DFT results

When Hf$_2$ZrCN$_2$ in P3m1 is calculated with PBEsol, the lowest optical phonon frequency at Γ (imaginary shown as negative) is 103.8 1/cm, the e-ph resistivity at 300 K (I ∥ ab) is 12.84 μΩ-cm, the c-axis ρ$_e$-ph at 300 K is 14.77 μΩ-cm, the λ is 0.617 and the electronic mean free path at T = 300 K is 7.166 nm.